Simulation summary

r2SCAN meta-GGA predicts that an O atom (bonded to 4 Zn at 1.84 to 2.08 Å) in InGaZnO4 in a low-density amorphous state at 4.75 g/cm³ (defect-free, quenched sample 3) (remark: such values missed their lab check; a learned potential made the glass) has a quadrupole coupling C_Q of ¹⁷O of 2.38 MHz and a field-gradient asymmetry η of 0.82.